Calculations on titanium zirconium germanide (TiZrGe) (No. 25) with DFT-PBEsol yield a bulk modulus B0 of 128 GPa.

Calculations on magnesium zinc rhodium nitride (MgZnRh₂N₂) (No. 123) with PET-OMAD-S (machine-learned potential) yield a bulk modulus B0 of 178 GPa.

Calculations on PtCu3 (Pm-3m) with DFT-PBEsol yield a bulk modulus B0 of 199 GPa.

With SevenNet-l3i5 (machine-learned potential), we obtain for Ti₆CSb₂ (No. 189) a bulk modulus B0 of 140 GPa.